Calculated properties

With HSE06, we obtain for a pair made of a nitrogen-for-oxygen substitution and interstitial sodium ($\mathrm{N_{O}}$–$\mathrm{Na_{i}}$) in α-quartz silica [P3$_{2}$21, #154] (charge -1, spin 1/2, about C1 symmetry, nucleus: O with 2 Si at 1.59 to 1.76 Å and 1 Na at 2.27 Å, 1.76 Å from the atom with the most spin) (remark: this charge is never the stable one) an oxygen-17 hyperfine interaction tensor eigenvalue closest to zero of -152 MHz, a ¹⁷O principal hyperfine coupling constant (middle by magnitude) of -154 MHz, a ¹⁷O principal hyperfine coupling constant (largest in magnitude) of -202 MHz and a core-polarization contribution to the ¹⁷O isotropic hyperfine coupling constant of 10.2 MHz. Calculations on an In atom (bonded to 5 O; 2.88 Å from the defect) at interstitial H (charge +1; as a hydroxyl; nearest metals In at 2.5 Å, In at 2.7 Å, In at 2.7 Å, In at 2.8 Å and In at 2.9 Å) in amorphous In-Ga-O with In:Ga = 2:1 with r2SCAN (remark: such values missed their lab check, which had only other elements; a learned potential made the glass) yield a ¹¹⁵In quadrupole coupling C_Q (eQV_zz/h) of 205 MHz and a quadrupole asymmetry parameter η of 0.61. Calculations on a Ga atom (with a share of the trapped electrons; neighbours O at 1.85, 1.88 and 1.90 Å; nearest metal Ga at 2.45 Å; 1.61 Å from the defect) at an O vacancy (charge 0; the missing O was bonded to 2 Ga and 1 Zn; nearest metals Ga at 1.6 Å, Ga at 1.6 Å, Zn at 2.3 Å, Ga at 2.9 Å and Ga at 3.2 Å) in amorphous Ga-Zn-O with Ga:Zn = 5:1 with HSE06 on r2SCAN geometries (remark: such values missed their lab check; a learned potential made the glass) yield a ⁷¹Ga quadrupolar coupling constant C_Q of -20.7 MHz and a quadrupole asymmetry parameter η of 0.60. With DD-RSH-CAM, we obtain for a vanadium-for-zirconium substitution in tetragonal zirconium silicate (ZrSiO$_{4}$) [I4$_{1}$/amd, #141] (remark: less sure for a partly filled d or f shell; this method missed its lab check) a transition level ε(1+/0) measured from the VBM of 1.03 eV, a transition level ε(1+/0) measured down from the CBM of 6.96 eV, a transition level ε(0/1−) measured from the VBM of 2.51 eV, a transition level ε(0/1−) measured down from the CBM of 5.49 eV, a transition level ε(1−/2−) measured from the VBM of 5.75 eV and a transition level ε(1−/2−) measured down from the CBM of 2.25 eV. With harmonic transition-state theory on RPBE//rev-vdW-DF2, we obtain for the elementary step CoH(PF$_{3}$)$_{4}$* → CoH(PF$_{3}$)$_{3}$* + PF$_{3}$* over the Si termination of CoSi$_{2}$(111) in the presence of preadsorbed iodine (4.7 atoms/nm²) (1.49 nm² cell) (remark: only an estimate, as no saddle converged; may be too fast, as any rise to the separated fragments isn't counted; the reactant is unbound in this method, so this means little) a log10 k$_{f}$(200 °C) in s⁻¹ of -5.9, a log10 k$_{f}$(300 °C) in s⁻¹ of -2.4 and a log10 k$_{f}$(400 °C) in s⁻¹ of 0.1. With PBEsol, we obtain for a 4-atom Sb cluster on θ-TaN(0001) terminated by one monolayer of NH in the next N positions (lowest flat-lying form) (remark: an idealized termination) a minimum intra-cluster Sb-Sb bond length of 2.76 angstrom, a closest contact with a surface H atom of 2.61 angstrom, an overall charge state of the cluster from Bader charge analysis of -0.35 e, a cluster net spin magnetic moment from Hirshfeld analysis of 0.0 μB and an adhesion energy of the cluster to the support, without cluster relaxation energy (positive = attractive) of 0.82 eV. With r2SCAN+rVV10, we obtain for a free-standing α-Al$_{2}$O$_{3}$(0001) thin film (corundum, R$\bar{3}$c, 7 cation layers) (indexed on a 4.8 × 4.8 × 13.0 Å cell, 2×2 cell, bare, doped with 1 La for Al per 78 Å² cell, dopants in the middle layers) (remark: not checked against measurements) a mean effective co-ordination number of lanthanum of 5.1, an average La bond length of 2.223 angstrom, a mean La Bader charge of 2.04 e and a change in bond vectors far from the dopant atoms (mean) of 0.02 angstrom. With DD-r2SCAN, we obtain for a pair made of a carbon vacancy and interstitial hydrogen ($\mathrm{V_{C}}$–$\mathrm{H_{i}}$) in 4H-silicon carbide (on the quasi-cubic site of C, net spin 1 μB at charge 0 and 0 μB at charge -1) (remark: such values missed their lab check) an E$_{em}$^vert (e⁻ capture, initial q = 0) of 0.25 eV, a vertical photoionization energy for electron emission from charge state -1 of 1.17 eV, a vertical emission energy for radiative hole capture at charge state -1 of 2.33 eV and an E$_{abs}$ for hole photoemission to the valence band from q = 0 (vertical) of 3.25 eV. Calculations on a pair made of a boron-for-beryllium substitution and an oxygen vacancy ($\mathrm{B_{Be}}$–$\mathrm{V_{O}}$) in wurtzite beryllium oxide [P6$_{3}$mc, #186] (charge +1, atom: B with 3 O at 1.53 Å, part of the defect) with r2SCAN ΔSCF (remark: such values missed their lab check, which had only other elements) yield a B 1s binding energy minus that of boron substituting for beryllium in charge state +1 of -1.95 eV, an initial-state contribution to the B 1s core-level shift relative to substitutional B on the Be site in charge state +1 of -0.71 eV and a final-state component of the B 1s CLS (vs. B_Be with q = +1) of -1.24 eV. With PBE0-D3(BJ)/SMD//B3LYP-D4, we obtain for the aqueous-phase attack of the HF$_{2}$⁻ ion that cleaves the Si–N bond of Si(OH)$_{3}$-NH$_{2}$ (a cluster representing silicon nitride) (2 further explicit waters, etchant at 1 mol/L, associative path) (remark: this method missed its lab check; ωB97M-V's Si-N barriers are far below those from measured etch rates) a maximum Gibbs energy rise from the reactants or any minimum to a later transition state at 25 °C of 39.5 kJ/mol and a log10(k$_{Eyring}$/s⁻¹) per bond at 25 °C with 1 mol/L etchant of 5.9. With HISS, we obtain for oxygen-vacancy–fluorine complex near the interface of an amorphous La$_{2}$O$_{3}$ film on amorphous SiO$_{2}$ (1.8 Å into the amorphous La2O3 from interface 1) (remark: one site in one model; the defect moves or rebonds away from this site; a lower structure may be missing; includes a wider rearrangement of the stack; not checked against measurements) an energy gain on capture of a free F atom (positive if bound) without change of the charge state +2 of 3.66 eV and an E$_{b}$(F) at E$_{F}$ = midgap of a-La$_{2}$O$_{3}$ (vs. free F atom, E$_{b}$ > 0 means bound) of 5.10 eV. With r2SCAN+rVV10, we obtain for initially bare Nb(110), after adsorbing 1.1 Br per nm² (0.92 nm² cell) a number of back bonds broken in the simulation cell of 0.